Cu2ZnSiS4 [Pmn21], Sb substituting for Si, 1 in 4 by MACE-MPA-0 (machine-learned potential) -> energy of substitution 2.2 eV
Au3GaLa2Zn4 [P-4m2, no. 115], In substitutional on Zn (In_Zn) (site 1 of 3), on 1 of 16 sublattice sites by r2SCAN+SOC (remark: doubtful: it includes the strain energy of another functional's geometry) -> energy of substitution -0.1 eV
Ti3SnO8 [P2], As substituting for O (site 2 of 4), 1 in 16 by MACE-MPA-0 (machine-learned potential) -> energy of substitution 7.0 eV
CHfN3Ti3 [Pm-3m, no. 221], Sn substitutional on Hf (Sn_Hf), on 1 of 4 sublattice sites by DFT-r2SCAN (remark: doubtful) -> energy of substitution 6.6 eV
BaO6PbZr2 [Cm, no. 8], S substitutional on O (S_O) (site 4 of 4), on 1 of 18 sublattice sites by DFT (LDA) (remark: doubtful: it includes the strain energy of another functional's geometry) -> energy of substitution 4.2 eV
Al2NiO4 spinel, Ge substitutional on Al (Ge_Al), on 1 of 16 sublattice sites by r2SCAN+rVV10 (remark: doubtful: it includes the strain energy of another functional's geometry) -> energy of substitution 1.3 eV
melilite-type Ge2MnOS6Sr2, Cl substitutional on O (Cl_O), on 1 of 4 sublattice sites by r2SCAN+rVV10 (remark: not the ground state) -> energy of substitution 3.6 eV
S8V5 [C2/m, no. 12], Cr substitutional on vanadium (Cr_V) (site 3 of 3), on 1 of 10 sublattice sites by SevenNet-l3i5 (machine-learned potential) -> energy of substitution 0.8 eV
FeV2W [Fm-3m, no. 225], Nb substitutional on vanadium (Nb_V), on 1 of 16 sublattice sites by r2SCAN-L (remark: doubtful: it includes the strain energy of another functional's geometry) -> energy of substitution 0.5 eV
Br6GeMn2 [C2/m, no. 12], Cu substitutional on Mn (Cu_Mn), on 1 of 8 sublattice sites by r2SCAN+rVV10 -> energy of substitution 2.7 eV
Zr3NiO [Cmcm], Ge substituting for Ni, 1 in 6 by DFT (LDA) (remark: doubtful: it includes the strain energy of another functional's geometry) -> energy of substitution -0.6 eV
C5Ta3V2 [C2/m, no. 12], P substitutional on C (P_C) (next to 3 Ta and 3 V), on 1 of 15 sublattice sites by r2SCAN+SOC (remark: doubtful: it includes the strain energy of another functional's geometry) -> energy of substitution 1.1 eV
Ag4GaSn3Sr2 [C222, no. 21], La substitutional on Sr (La_Sr), on 1 of 6 sublattice sites by DFT-HSE06 -> energy of substitution -0.8 eV
MgAl2Se4, Cd substituting for Al in a sheet, 1 in 8 by DFT (LDA) (remark: doubtful: it includes the strain energy of another functional's geometry) -> energy of substitution 1.5 eV
PdPt2RhSc4 [R-3m, no. 166], Ni substitutional on Pt (Ni_Pt), on 1 of 8 sublattice sites by DFT-r2SCAN -> energy of substitution 1.8 eV
anti-CdI2-type OTi2, P substitutional on O (P_O), on 1 of 9 sublattice sites by r2SCAN+D3(BJ) -> energy of substitution 5.2 eV
Al3PtRu2 [Cmmm, no. 65], Cd substitutional on Al (Cd_Al) (14-fold site), on 1 of 12 sublattice sites by GAM (remark: doubtful: it includes the strain energy of another functional's geometry) -> energy of substitution 2.9 eV
Mn4ScTi [F-43m, no. 216], Hf substitutional on Sc (Hf_Sc), on 1 of 4 sublattice sites by DFT-PBEsol -> energy of substitution -0.4 eV
AuCo2Si4 [R-3m, no. 166], As substitutional on Si (As_Si) (10-fold site), on 1 of 16 sublattice sites by DFT-r2SCAN -> energy of substitution 0.7 eV
ordered Sn0.4Ge0.2Si0.4 [P1, no. 1], Ga substitutional on Sn (Ga_Sn) (site 2 of 4), on 1 of 12 sublattice sites by DFT-PBEsol (remark: doubtful) -> energy of substitution 0.0 eV
AlCa6Mg5 [C2/m, no. 12], Zn substitutional on Mg (Zn_Mg) (site 1 of 3), on 1 of 10 sublattice sites by PET-OMat-S (machine-learned potential) -> energy of substitution -0.3 eV
AsIn5P2Sb2 [F222, no. 22], Fe substitutional on In (Fe_In) (next to 4 Sb), on 1 of 15 sublattice sites by r2SCAN+rVV10 -> energy of substitution 1.4 eV
La2ZnTiO6 [P21/c], Hf substituting for La, 1 in 8 by DFT-PBEsol (remark: doubtful: two programs disagree under PBEsol) -> energy of substitution 2.1 eV
wolframite-type ScNbO4 [P2/c], Mo substituting for Nb, 1 in 4 by DFT-PBEsol -> energy of substitution 3.3 eV